Simulation summary

MgLi₂GeTe₄ in I4̄ by DFT-r2SCAN -> Debye temperature from elastic constants 172.9 K
Ta₂AlLuO₈ in P2/m by DFT-PBEsol -> directional harmonic mean hole mass ⟨1/mh*⟩⁻¹ 2.304 m_0, Voigt–Reuss–Hill shear modulus 101.1 GPa, Young's modulus E in the Hill approximation 261.3 GPa, Poisson's ratio (Hill) 0.292, polycrystalline longitudinal sound velocity 6.425 km s⁻¹